DFT results

At the r2SCAN level, hydrogen interstitial near the heterointerface of an amorphous HfO₂ film on amorphous In₂O₃ (2.3 Å from interface 1 in a-In₂O₃, bonded to 1 O for q = +1 and to 2 In for q = -1) (remark: one site in one model; shallow levels aren't counted; includes a wider rearrangement of the stack) shows a charge state stable throughout the band gap of amorphous In₂O₃ of 1 e.